DFT results

SrCaNI (space group P-3m1), P3m1 order with 50% unlike pairs; PBEsol; cell volume per atom 24.1 Å³/atom
hexagonal WN (space group P-6m2), +3% uniaxial strain along [0001]; HSE06; density of states within about 0.2 eV of the Fermi energy 0.452 states/eV per atom; average electron speed at the Fermi level 8.148 10⁵ m/s; energy relative to the unstrained structure 14.29 meV/atom; stress along the uniaxial loading direction (positive for tension) 16.57 GPa
TaTi (space group P4/nmm), +3% biaxial strain in the (100) plane, other dimensions held; PBEsol; calculated band gap 0.00 eV
Cu3Se2 (space group R32), at 12 GPa; HISS; density of states within about 0.2 eV of the Fermi energy 0.379 states/eV per atom